Calculated properties

According to SOGGA, 1T-PdSe2 (P-3m1) has a density of states within about 0.4 eV of the Fermi level of 0.404 states/eV per atom.

According to DFT (PBEsol), a (101)-oriented TiZn surface (P4/mmm) (18.0 Å film) has a density of states within about 0.2 eV of the Fermi level of 1.197 states/eV per atom.

At the HISS level, the (101) surface of Ca5Pd4Ag (P4/mmm) (6.9 Å film) (remark: doubtful) shows a density of states within about 0.2 eV of the Fermi level of 0.425 states/eV per atom.

At the PET-OMat-S (machine-learned potential) level, a Mg(In) center (6-fold site) in Pt2In3 (P-3m1) (1 in 18) shows a substitution energy of -0.87 eV.

At the DFT (PBEsol) level, YScAlN3 (Cm) shows a bulk modulus of 167 GPa.

According to DFT (PBEsol), the (001) surface of SrP2 (P21/c) (5.9 Å film) has a surface energy of 0.58 J/m².

According to rVV10, a V(S)× center (next to 1 Cr and 2 Ta) in Ta2CrS6 (C2/m) (36-atom cell) has a mean outward shift of the defect site's first shell of neighbours of 0.420 Å and a largest shift of a host atom of 0.472 Å.

According to HSE06 hybrid DFT, a (100)-oriented SrCrMn2F8 surface (Cmmm) (10.5 Å film) (remark: not the ground state) has an ionization potential of 5.22 eV.

According to optB88-vdW, a V(H)× center (site 1 of 2) in CaH4SeO6 (C2/c) (24-atom cell) has a net spin moment of the cell of 1 μB and a largest spin moment on one atom of 0.728 μB.

According to DFT (PBEsol), Rh substituting for Zr in c-Zr3N4 (I-43d) (8.33% Rh) has a calculated widest gap near the Fermi level of 0.357 eV and a calculated gap between filled and empty levels of 0.000 eV. Experimentally, undoped Zr3N4 (cubic Th3P4 type, I-43d) has a band gap of 1.6 eV (direct; spectroscopy combined with theory, soft X-ray spectroscopy).

At the DFT (PBEsol) level, the (100) surface of In2Al3P2As3 (C2) (9.1 Å film) shows an ionization potential of 4.71 eV.

At the HSE06 hybrid DFT level, In2PAs (Pmc21) shows a volume of 27.0 Å³ per atom.

According to DFT (PBEsol), Al2Ga3Sb3Se3 (Pmm2) has a volume of 27.9 Å³ per atom.

At the DFT (PBEsol) level, Sn2Ag3AuIn2Bi2 (P3m1) (remark: doubtful: the cell and its end members may not have kept one structure) shows an energy of mixing from SnAu2InBi and SnAg2InBi in the P3m1 structure of 103.1 meV/atom.

According to MACE-MPA-0 (machine-learned potential), MgCd3S2Se2 (R3m) has a bulk modulus of 46 GPa.

According to AM05, a Sb(Sn) center in La5AuSn2 (Pbam) (1 in 8) (remark: doubtful: it includes the strain energy of another functional's geometry) has a substitution energy of -0.78 eV.